* tetragonal NbAl3 (niobium trialuminide) in I4/mmm, chlorine trapped by the niobium vacancy: r²SCAN+rVV10 on rescaled r²SCAN geometries (remark: not checked against measurements) log10 of the vacancies per host atom needed to trap half of the Cl (100 °C) -64.9, log10 of the vacancies per host atom needed to trap half of the Cl (400 °C) -36.0, log10 of the vacancies per host atom needed to trap half of the Cl (800 °C) -22.5
* orthorhombic ZrSi2 (zirconium disilicide) in Cmcm, chlorine trapped by the silicon vacancy, the lowest of the inequivalent Si sites: r²SCAN+rVV10 on rescaled r²SCAN geometries (remark: not checked against measurements; includes the vacancy's move to another kind of site) log10 of the vacancies per host atom needed to trap half of the Cl (100 °C) -50.2, log10 of the vacancies per host atom needed to trap half of the Cl (400 °C) -27.9, log10 of the vacancies per host atom needed to trap half of the Cl (800 °C) -17.5
* hexagonal TiB2 (titanium diboride) in P6/mmm, chlorine trapped by the boron vacancy: r²SCAN+rVV10 on rescaled r²SCAN geometries (remark: not checked against measurements) log10 of the vacancies per host atom needed to trap half of the Cl (100 °C) -88.4, log10 of the vacancies per host atom needed to trap half of the Cl (400 °C) -49.3, log10 of the vacancies per host atom needed to trap half of the Cl (800 °C) -31.1
* cubic V (vanadium) in Im-3m, Cl bound to a monovacancy: PBEsol on rescaled r²SCAN geometries (remark: not checked against measurements; run without spin, though r2SCAN would give the crystal moments) log10 of the vacancies per host atom needed to trap half of the Cl (100 °C) -35.8, log10 of the vacancies per host atom needed to trap half of the Cl (400 °C) -20.5, log10 of the vacancies per host atom needed to trap half of the Cl (800 °C) -13.4